crystal  symmetry  functional  calculated band gap [eV]
Ta2Zr4Si4C  C2/m  PBEsol  0.00